Computed values

DFT-PBEsol predicts that Hf2NiSi2 [C2/m] (remark: without LO-TO splitting) has an ω_max(Γ) of 433 cm-1.

PET-OMAD-S (machine-learned potential) predicts that B4 Hf1 Nb2 [No. 71] (remark: without LO-TO splitting) has an ω_max(Γ) of 677 cm-1.

PET-MAD-S 1.6 (machine-learned potential) predicts that ScCu2Si [Cmcm] (remark: without LO-TO splitting) has an ω_max(Γ) of 370 cm-1.

DFT-r2SCAN gives Co3 Fe4 Ni2 Pt1 [No. 99] (remark: without LO-TO splitting) an ω_max(Γ) of 304 cm-1.

DFT-PBEsol predicts that LaPtGe3 [I4mm] (remark: without LO-TO splitting) has an ω_max(Γ) of 241 cm-1.

DFT-PBEsol gives Al8 In1 [No. 139] (remark: without LO-TO splitting) an ω_max(Γ) of 283 cm-1.

DFT-r2SCAN predicts that Cr2 La1 P2 [No. 139] (remark: doubtful; without LO-TO splitting) has an ω_max(Γ) of 378 cm-1.

MACE-MPA-0 (machine-learned potential) gives Y3AgCu2 [P4/mmm] (remark: without LO-TO splitting) an ω_max(Γ) of 134 cm-1.

SevenNet-0 (machine-learned potential) predicts that Cd2 S3 Se1 Zn2 [No. 160] (remark: without LO-TO splitting) has an ω_max(Γ) of 291 cm-1.

DFT-PBEsol gives Ga2 Pd1 Sc4 Zn1 [No. 166] (remark: without LO-TO splitting) an ω_max(Γ) of 238 cm-1.

DFT-PBEsol gives Ba1 Bi5 [No. 71] (remark: doubtful: it relaxed to a cell whose proportions differ from the given one's by over 8%; without LO-TO splitting) an ω_max(Γ) of 112 cm-1.

DFT-PBEsol predicts that Sb1 Sc2 Te1 [No. 166] (remark: without LO-TO splitting) has an ω_max(Γ) of 224 cm-1.